LiMg₇ (#187), Zr(Li), with 25% zirconium
functional: r2SCAN meta-GGA
lattice constant a: 6.354 Å
unit-cell parameter c: 5.093 Å
average bond length at the dopant site (12 nearest neighbors): 3.147 Å
relative change in mean atomic volume: 0.734 %

Al6PAs5 (Cm), Sn substituting for As (site 3 of 5), 1 in 10
functional: DFT-LDA
remark: doubtful
net spin magnetization integrated over the cell: 0.425 Bohr magnetons
highest spin magnetic moment among all atomic sites: 0.102 Bohr magnetons